{"compound": "MgF2 (110)", "system": "top Mg atom (originally bonded to 5 F) carrying 1 PEt3, periodic surface cell, 1.58 nm² in area", "method": "r2SCAN+rVV10", "q_Bader(Mg) [e]": 1.77, "total Bader charge on the ligands [e]": 0.08, "displacement of the Mg atom away from the surface [Å]": 0.14, "smallest bond length linking the magnesium atom to the surface [Å]": 2.00, "remaining surface coordination of the Mg atom, ligands excluded": 5}
{"compound": "MoSi2 (molybdenum disilicide)", "space_group": "I4/mmm", "system": "brittle cleavage on a (001) plane containing an interstitial carbon layer, C11b structure, 2.44 C per nm² or 1 per 4 primitive cells of the plane, charge-neutral cell, cleaved between atomic planes 1.33 Å apart, Si-terminated on both sides", "method": "RPBE on rescaled r2SCAN geometries", "remark": "not checked against measurements", "change in rigid work of separation per C atom relative to the pure crystal [eV]": -2.77, "rigid-block cohesive strength estimated at the separation of maximum traction in r2SCAN [GPa]": 27.5, "relative shift of the maximum traction from the pure-crystal value, estimated at the opening of maximum traction in r2SCAN [%]": -14.6}